Ni4IrSc5 in No. 123 / MACE-MPA-0 (machine-learned potential) (remark: without LO-TO splitting) / highest Γ-point phonon frequency: 255 cm^-1
HgCd2O3 in No. 166 / MACE-MPA-0 (machine-learned potential) (remark: without LO-TO splitting) / highest Γ-point phonon frequency: 624 cm^-1